{"formula": "NEt3 adsorbed on bare Mo(110)", "case": "coverage 0.89 per nm², intact", "xc": "r²SCAN+rVV10", "shortest adsorbate–surface N–Mo distance [Å]": 2.50, "largest change in carbon-nitrogen bond length on adsorption [Å]": 0.034, "largest change in carbon-hydrogen bond length on adsorption [Å]": 0.019}